Within a mean-field microkinetic model on optB88-vdW//rev-vdW-DF2 (worse than guessing on published processes), Mo deposition on an Mo(110) substrate by thermal ALD with sequential exposures to Mo(CH2CHCHCH2)3 and then N2H4 (doses: 10 Pa for 2 s then 100 Pa for 10 s, with 5 s purges) (remark: this model missed its lab check; the precursor already loosens a ligand as it lands; the model has no sink for the precursor's carbon, so any that stays limits growth; saturation is unsure, as dense layers rebuild the surface; self-limited growth, with solid C favoured) is found to have a net Mo GPC at 400 °C of 0.28 atoms/nm².